We ran HSE06 hybrid DFT on orthorhombic MnZnF₄ (P2₁2₁2) and found that its net magnetization is 0.83 μ_B/atom. We ran HSE06 hybrid DFT on Mn3CdO4 (Pmmm) (on the lattice of Mg3CdO4) and found that its net magnetization is 1.87 μ_B/atom. When tetragonal Ni₆CoAl (P4/mmm) is calculated with mBEEF, the net magnetization is 0.67 μ_B/atom. We ran rev-vdW-DF2 on rhombohedral PtNiF₂ (R3̄m) ((0001) in-plane biaxial strain of +1.2%) and found that its net magnetization is 0.50 μ_B/atom.